At the r²SCAN level, Hf5Ti3Cr6 (space group Pm) shows a mean distance from the Cr site to its 14 nearest neighbours of 2.939 Å. At the r²SCAN level, Cr₂Nb₂Ti₃ (space group C2/m) shows a mean distance from the Cr site to its 14 nearest neighbours of 2.866 Å.